Within r²SCAN, orthorhombic ScZr2 [Cmcm] is found to have a first-neighbor distance r(Sc–Zr) of 3.17 Å.

ScZr2InB [P4/mmm] was studied in r²SCAN, where its bulk modulus K equals 107 GPa.

Within r2SCAN+rVV10, tetragonal NaGa2Br3 [I4/mmm] is found to have a mean Bader atomic volume of sodium of 9.8 Å^3, a mean Bader atomic volume of gallium of 23.8 Å^3 and a mean Bader atomic volume of bromine of 38.1 Å^3.

Within r2SCAN+U, triclinic Sc2V3O8 [P-1] is found to have a net magnetization of 0.00 μB per atom.

Within r²SCAN, Sc5Ru4Cu [P4/mmm] is found to have an elastic modulus c11 of 253 GPa, an elastic modulus c12 of 79.6 GPa, an elastic modulus c13 of 82.7 GPa, an elastic modulus c33 of 222 GPa, an elastic modulus c44 of 45.0 GPa and an elastic modulus c66 of 47.3 GPa.

Li5PtO5 [C2/m] was studied in r²SCAN, where its E_f equals -1.59 eV atom⁻¹.

hexagonal Mg6RhSn2 [P-62m] was studied in r²SCAN, where its E_f equals -0.28 eV atom⁻¹.

Within r²SCAN, Fe2Pd5Pt5 [C2/m] is found to have a calculated electronic band gap of 0.00 eV.